Computed values

compound & case & theory & remark & d(O–H) [angstrom] & d(O–Zr) [angstrom] & H···A distance as acceptor A in S–H···A [angstrom] \\
\hline
hydroxylated monoclinic ZrO2(-111), with 4.5 bridging OH per nm² & surface O atom (bonded to H and Zr; accepting an H bond from S; 0.4 Å above the adsorbate-free surface's top heavy atom) beside intact adsorbed BuSH, coverage 0.75 per nm² & r2SCAN+rVV10 & at best metastable, as a reacted form is lower; a bond of the surface opens & 0.96 & 2.08 & 1.67 \\